DFT results

BLYP predicts that FeOCl (Pmmn) (remark: it relaxed far from the starting structure) has a ΔE_f of -1.1 eV per atom. Experimentally, it has a formation enthalpy of -99.1 kcal/mol (298 K).